| Crystal | Case | Theory | Remark | Result |
|---|---|---|---|---|
| alpha-Al2O3 | interstitial cobalt atom, charge +2, spin 3/2, about Ci symmetry, nucleus: Al with 6 O at 1.83 to 2.01 Å, 3.69 Å from the atom with the most spin, mean of 2 alike | r²SCAN on HSE06 geometries | the sign means little, as η is near 1 | e²qQ/h of ²⁷Al 2.41 MHz |
| AlN | zirconium incorporated on the aluminum sublattice adjacent to hafnium incorporated on the aluminum sublattice, charge +1, spin 1/2, about C1 symmetry, nucleus: Al with 4 N at 1.86 to 1.90 Å, 5.4 Å from the atom with the most spin | r²SCAN on HSE06 geometries | - | e²qQ/h of ²⁷Al -3.49 MHz; local spin population from Voronoi analysis 0.005 electrons |